First-principles data

CdHg3STe3 (space group R3m), In substituting for Cd, 1 in 4 by PBEsol -> theoretical gap between the highest occupied and lowest unoccupied levels 0.000 eV
CaCo₄Sn₆, film with its surfaces parallel to the (001) planes, about 9 Å thick (on the ordered crystal's own axes), with Ge for the outermost Sn by HSE12s -> theoretical Eg 0.00 eV
PdF₄ (palladium(IV) fluoride) (space group Fdd2, No. 43), (100) facet, 11.5 Å film by r2SCAN -> E_vac − E_CBM 8.78 eV
body-centered tetragonal elemental tin (space group I4/mmm, No. 139) by HSE06 -> DOS within ~0.2 eV of EF 0.487 states/eV per atom, mean carrier speed at the Fermi energy 16.57 10⁵ m/s
SrCa₂Cu₂ (space group P4/mbm, No. 127), substitutional yttrium impurity at the strontium site (Y_Sr), 1 in 6 by rev-vdW-DF2 -> DOS within ~0.4 eV of EF 0.703 states/eV per atom
GdNbO₄ (gadolinium orthoniobate) (space group C2/c, No. 15) by HSEsol -> harmonic average of the effective mass of holes over crystal directions 1.552 m0, largest single-site spin moment (m_max) 6.880 Bohr magnetons
ordered Sn₀.₅Ge₀.₅Te (space group Cmcm, No. 63) by rVV10 (remark: doubtful: it relaxed to a cell whose proportions differ from the given one's by over 8%) -> theoretical Eg 0.00 eV
Lu2Ni2In (space group P4/mbm) by r2SCAN (remark: doubtful) -> DOS within ~0.2 eV of EF 0.579 states/eV per atom
Ni₃Ge₂(0001) slab (space group R3̄m, No. 166), 12.2 Å film by LDA -> vacuum work function 4.74 eV
Ba₃Hf₂ZrO₉ (space group P3̄m1, No. 164) by HSE06 -> theoretical largest Eg near the Fermi energy 5.006 eV, theoretical gap between the highest occupied and lowest unoccupied levels 5.006 eV
FeCoNi₂(101̄0) slab (space group P3̄m1, No. 164), 8.5 Å film by HISS -> vacuum work function 4.30 eV
Ti6Al2P (space group P-62m), neutral P-on-Al antisite, 54-atom cell, from the pure elements by HSE06 (remark: doubtful: it includes the strain energy of another functional's geometry) -> formation energy -2.44 eV
La₂CuZn₄Al₃ (space group P4̄m2, No. 115), neutral aluminum antisite on the lanthanum site (Al_La), 30-atom cell by PBEsol -> DOS within ~0.4 eV of EF 0.449 states/eV per atom
CaPb₄Te₂Se₃ (space group Cm, No. 8) by HSE06 -> mass per unit volume 7.276 g/cm3, average nearest-neighbor distance ⟨dNN⟩ 3.043 Å, lattice constant a 14.05 Å, b-axis lattice constant 6.291 Å, lattice constant c 9.924 Å, lattice angle β of the conventional cell 134.9 degrees
CuGa₂AsS₂ (space group I4̄m2, No. 119), substitutional indium impurity at the gallium site (In_Ga), 1 in 10 by GAM -> theoretical gap between the highest occupied and lowest unoccupied levels 0.445 eV
WRu₄Al₃ (space group I4/mmm, No. 139) by PBEsol -> B0 252 GPa